HSE06 hybrid DFT run on o-HfO2 (Pca21), Zr_{Hf}–O_{i} complex, charge -1, spin 1/2, about C1 symmetry, nucleus: Hf with 8 O at 2.02 to 2.88 Å, 2.88 Å from the atom with the most spin (remark: this charge is never the stable one; the electron may be partly the host's own; the isotropic part lacks core polarization) finished: isotropic hyperfine coupling constant of ¹⁷⁷Hf = -7.46 MHz, dipolar ¹⁷⁷Hf hyperfine coupling constant T (A∥ = a_iso + 2T) = -0.32 MHz
r2SCAN+rVV10//rev-vdW-DF2 run on Al(CH3)3* dissociation into Al(CH3)2* and CH3* on O-precovered Ru(0001) (9.8 O/nm²), 1.02 nm² of surface per periodic cell (remark: the same calculation in rev-vdW-DF2 missed its lab check on clean surfaces' barriers; any barrier to entering the layer is left out; no saddle, as the path falls straight to the products) finished: apparent activation energy along the proposed path, relative to the reactant in the gas phase = -1.83 eV
HISS run on O interstitial in amorphous In-Ga-Zn-O (In:Ga:Zn = 1:4:1), site that relaxes to a peroxide ion in charge state 0, with one O bonded to Ga at 1.94 Å and In at 2.22 Å and the second O to two Ga at 1.93 and 2.27 Å, EF = E_CBM, μ referenced to ½O2 (remark: a learned potential made the glass; not checked against measurements, and a related check on crystals missed; one site in one model) finished: E_f (q = 0) = 1.36 eV, E_f (q = -2) = -3.11 eV
HSE06 hybrid DFT run on c-BN, C_{N}–Si_{B} complex, minimum-energy configuration at every charge state (remark: not checked against measurements) finished: Fermi level above EV at which the stable charge state changes between +1 and 0, for a hydrostatic volume change of -1.5% = 0.002 eV